## Ge interface diffusion at the Cu(111) ∥ TaN(0001) CSL interface (WC-type TaN, Ta termination), 4:3 surface unit cells, twist angle 30°, in-plane strain in TaN of -0.6% and -0.6%
DFT-PBEsol results
remark: the same calculation in r2SCAN missed its lab check; an idealized interface
energy difference between substitutional Ge and the most stable state of Ge there: 0.00 eV
energy of the Ge_Cu–V_Cu pair relative to the most stable Ge state there: 0.43 eV
excess energy of interstitial or interstitialcy Ge over the most favorable Ge state there: 0.90 eV

## Ge diffusion along the coincidence interface of Ru(0001) with Ti-terminated TiN(111), matched at 16:13 surface cells, rotated by 13.9°, TiN strained by 0.3% and 0.3%
DFT-r2SCAN results
remark: this method missed its lab check; an idealized interface
energy difference between substitutional Ge and the most stable state of Ge there: 0.00 eV
energy of the Ge_Ru–V_Ru pair relative to the most stable Ge state there: 1.35 eV

## Ge diffusion within the Σ5 symmetric tilt grain boundary with (310) boundary plane and [001] tilt axis in fcc Rh
DFT-r2SCAN results
remark: this method missed its lab check
energy difference between substitutional Ge and the most stable state of Ge there: 0.00 eV
energy of the Ge_Rh–V_Rh pair relative to the most stable Ge state there: 1.13 eV
excess energy of interstitial or interstitialcy Ge over the most favorable Ge state there: 0.42 eV

## Ge diffusion along the Σ5 (210)[001] symmetric tilt grain boundary in fcc Ir
DFT-r2SCAN results
remark: this method missed its lab check
energy difference between substitutional Ge and the most stable state of Ge there: 0.00 eV
energy of the Ge_Ir–V_Ir pair relative to the most stable Ge state there: 1.10 eV
excess energy of interstitial or interstitialcy Ge over the most favorable Ge state there: 1.12 eV

## Ge diffusion along the (11-22)[1-100] symmetric tilt grain boundary in hcp Ru
DFT-r2SCAN results
remark: this method missed its lab check
energy difference between substitutional Ge and the most stable state of Ge there: 0.00 eV
energy of the Ge_Ru–V_Ru pair relative to the most stable Ge state there: 1.86 eV